Simulation summary

According to PET-OMat-S (machine-learned potential), monoclinic ordered Cd0.25Zn0.75S0.75Te0.125Se0.125 (space group Pm) has a bulk modulus K of 57 GPa.

At the DFT-LDA level, elemental silicon shows a bulk modulus K of 93 GPa. As measured, it has a bulk modulus of 98.8 GPa (diamond).

According to SevenNet-0 (machine-learned potential), orthorhombic IrO4Rh (space group Cmmm) has a bulk modulus K of 248 GPa.

According to DFT (PBEsol), orthorhombic ordered Ba0.5Sr0.5Zr0.5Ti0.5O3 (space group Pmm2) has a bulk modulus K of 147 GPa.

At the PET-MAD-S 1.6 (machine-learned potential) level, monoclinic GaIn2N6Sc3 (space group P2/m) shows a bulk modulus K of 204 GPa.

At the SevenNet-l3i5 (machine-learned potential) level, tetragonal AuCoMoTi (space group P4mm) shows a bulk modulus K of 162 GPa.

According to SevenNet-l3i5 (machine-learned potential), Sr6GaBiO2 (space group P4/mmm) has a bulk modulus K of 29 GPa.

According to PBE+D3, orthorhombic Al2AsGaP2 (space group Imm2) has a bulk modulus K of 79 GPa.

At the DFT (PBEsol) level, monoclinic CdMg2O6Zn3 (space group Cm) shows a bulk modulus K of 127 GPa.

At the DFT-LDA level, rhombohedral Ge2SbV (space group R3m) shows a bulk modulus K of 72 GPa.

At the PET-OMat-S (machine-learned potential) level, monoclinic NiPt3Si4 (space group Pm) shows a bulk modulus K of 170 GPa.

At the PBEsol+D3 level, rhombohedral potassium bismuthate (space group R-3) shows a bulk modulus K of 58 GPa.